DFT results

ordered Mg0.25Zn0.75O(010) (Amm2), 11.9 Å thick layer by DFT-PBE => γ_surf 2.55 J m-2
M'-type yttrium tantalate(010), 5.4 Å thick layer by DFT (LDA) (remark: doubtful: it includes the strain energy of another functional's geometry) => γ_surf 0.96 J m-2
ordered Ba0.5Ca0.5Si2(110) (C2221), 19.5 Å thick layer by PBE+D3(BJ) (remark: doubtful: it includes the strain energy of another functional's geometry) => γ_surf 0.91 J m-2
lithium magnesium nitride (LiMgN) (P42/mmc), (101) slab, 5.8 Å thick layer by PET-OMat-S+D3(BJ) (machine-learned potential) => γ_surf 1.12 J m-2
Ga2AlNP2(010) (Cm), 7.3 Å thick layer by DFT-PBE => γ_surf 0.73 J m-2
MgZn2O3 (Imm2), (010) surface, 14.5 Å film by DFT-r2SCAN => γ_surf 1.18 J m-2
SrHfRu4Si4(010) (C2/m), 8.3 Å thick layer by optB88-vdW (remark: doubtful: it includes the strain energy of another functional's geometry) => γ_surf 2.08 J m-2
MoGe2 (Pnma), (100) surface, 12.6 Å film by DFT (LDA) (remark: doubtful: it includes the strain energy of another functional's geometry) => γ_surf 2.18 J m-2
rutile vanadium dioxide(100), 9.1 Å thick layer by SevenNet-l3i5 (machine-learned potential) => γ_surf 0.92 J m-2
tetragonal zircon BiVO4 (I41/amd), (110) surface, 7.8 Å film by PBE+U => γ_surf 0.53 J m-2
rock-salt AlAs (Fm-3m), (110) surface, 13.0 Å film by rVV10 (remark: doubtful: it includes the strain energy of another functional's geometry) => γ_surf 0.71 J m-2
ordered Sn0.5Ge0.5O2(001) (I41/a), 5.5 Å thick layer by PBEsol+D3 (remark: doubtful: it includes the strain energy of another functional's geometry) => γ_surf 1.15 J m-2
C16 Zr2Ni(101) (I4/mcm), 4.1 Å thick layer by DFT-r2SCAN (remark: doubtful: it includes the strain energy of another functional's geometry) => γ_surf 1.81 J m-2
FeCoNi (Imm2), (010) surface, 3.5 Å film by DFT-PBEsol => γ_surf 2.81 J m-2
NbWO4(010) (Cmmm), 14.2 Å thick layer by PET-OMAD-S (machine-learned potential) => γ_surf 1.13 J m-2
L12 TiZn3(111), 6.7 Å thick layer by LDA (VWN) (remark: doubtful: it includes the strain energy of another functional's geometry) => γ_surf 1.81 J m-2
YIrCoSi2(100) (I-4m2), 4.0 Å thick layer by PET-OMat-S (machine-learned potential) => γ_surf 1.92 J m-2
ZnAl3C3(11-20) (R3m), 6.8 Å thick layer by DFT-PBEsol => γ_surf 1.92 J m-2
molybdenum diphosphide (MoP2) (Cmc21), (010) slab, 22.3 Å thick layer by DFT-PBEsol => γ_surf 1.57 J m-2
chalcopyrite magnesium silicon nitride(110), 4.9 Å thick layer by MACE-MPA-0 (machine-learned potential) => γ_surf 2.20 J m-2
monoclinic Nb6C5(110) (C2/m), 13.5 Å thick layer by DFT-PBEsol => γ_surf 3.04 J m-2
MoCo2B4 (Immm), (001) surface, 12.4 Å film by DFT-PBEsol => γ_surf 2.67 J m-2
Au3In (I4/mmm), (100) surface, 8.3 Å film by PET-OMAD-S (machine-learned potential) => γ_surf 0.99 J m-2
KH (Fm-3m), (001) surface, 16.8 Å film by r2SCAN+D3(BJ) (remark: doubtful: it includes the strain energy of another functional's geometry) => γ_surf 0.23 J m-2
anhydrite (calcium sulfate), (100) slab, 7.0 Å thick layer by DFT (LDA) => γ_surf 0.41 J m-2
NbMnN(110) (I41md), 6.0 Å thick layer by PET-OMat-S (machine-learned potential) => γ_surf 1.68 J m-2
LaCoSi(100) (P4/nmm), 10.1 Å thick layer by SevenNet-0 (machine-learned potential) => γ_surf 1.01 J m-2
Heusler FeCo2Ge(110) (Fm-3m), 6.0 Å thick layer by SevenNet-0 (machine-learned potential) => γ_surf 1.80 J m-2
CaH2 (Fm-3m), (110) surface, 17.1 Å film by WC (remark: doubtful: it includes the strain energy of another functional's geometry) => γ_surf 0.63 J m-2
Fe (Fm-3m), (001) surface, 5.1 Å film by DFT-PBEsol (remark: doubtful) => γ_surf 3.91 J m-2; vs measured: Fe (bcc, Im-3m): mean surface energy 2.1 J/m²
GeSi2N4(010) (P21/m), 4.4 Å thick layer by PET-OMat-S (machine-learned potential) => γ_surf 2.50 J m-2
tetragonal SrTiO3 (I4/mcm), (100) surface, 5.6 Å film by r2SCAN+D3(BJ)-ATM => γ_surf 1.24 J m-2